With optB88-vdW, we obtain for WC-type TaN (-3% biaxial strain in the (0001) plane) a DOS within ~0.2 eV of EF of 0.031 states/eV per atom, an E_strained − E_unstrained of 52.07 meV atom⁻¹ and a ⟨σ∥⟩ (tension positive) of -26.57 GPa.